KCoAu3C6N6 (P312, No. 149); r2SCAN; effective density of states for holes at T = 300 K: 1.7e+20 cm^-3; energy offset ΔE to the next same-spin valence band: 0.00 eV; magnitude of the VBM offset between spin channels: 0.14 eV
Ba2MnS3F2 (Pnma); r2SCAN; effective density of states for holes at T = 300 K: 3.6e+20 cm^-3; energy offset ΔE to the next same-spin valence band: 0.00 eV; magnitude of the VBM offset between spin channels: 0.94 eV
NpP4S12 (I41/a, No. 88); r2SCAN; effective density of states for holes at T = 300 K: 3e+20 cm^-3; energy offset ΔE to the next same-spin valence band: 0.00 eV; magnitude of the VBM offset between spin channels: 0.07 eV
TcBa2F8 (C2/m, No. 12); r2SCAN; effective density of states for holes at T = 300 K: 1.6e+21 cm^-3; energy offset ΔE to the next same-spin valence band: 0.00 eV; magnitude of the VBM offset between spin channels: 1.63 eV
ZnMnTiP3O12 (Cc, No. 9); r²SCAN+U; effective density of states for holes at T = 300 K: 8.2e+19 cm^-3; energy offset ΔE to the next same-spin valence band: 0.25 eV; magnitude of the VBM offset between spin channels: 1.01 eV
InCrB2O6 (R-3, No. 148); r²SCAN+U; effective density of states for holes at T = 300 K: 4.9e+20 cm^-3; energy offset ΔE to the next same-spin valence band: 0.17 eV; magnitude of the VBM offset between spin channels: 0.81 eV
PaIn2PbCl8 (P2/m, No. 10); r²SCAN+rVV10; effective density of states for holes at T = 300 K: 1.6e+21 cm^-3; energy offset ΔE to the next same-spin valence band: 1.09 eV; magnitude of the VBM offset between spin channels: 1.07 eV
PdEuF6 (R-3, No. 148); r2SCAN; effective density of states for holes at T = 300 K: 3.9e+20 cm^-3; energy offset ΔE to the next same-spin valence band: 0.28 eV; magnitude of the VBM offset between spin channels: 1.38 eV
CoCa2LiN2 (P42/mnm, No. 136); r2SCAN; effective density of states for holes at T = 300 K: 4.4e+20 cm^-3; energy offset ΔE to the next same-spin valence band: 0.00 eV; magnitude of the VBM offset between spin channels: 0.44 eV
Pu2Te4O11Cl2 (P-1); r2SCAN; effective density of states for holes at T = 300 K: 1.6e+20 cm^-3; energy offset ΔE to the next same-spin valence band: 0.03 eV; magnitude of the VBM offset between spin channels: 0.57 eV
GdRb3Si2O7 (P63/mmc, No. 194); r2SCAN; effective density of states for holes at T = 300 K: 2.2e+20 cm^-3; energy offset ΔE to the next same-spin valence band: 0.00 eV; magnitude of the VBM offset between spin channels: 0.00 eV
TiMnCs2Te4 (Fddd, No. 70); r²SCAN+rVV10; effective density of states for holes at T = 300 K: 2.5e+19 cm^-3; energy offset ΔE to the next same-spin valence band: 0.26 eV; magnitude of the VBM offset between spin channels: 0.41 eV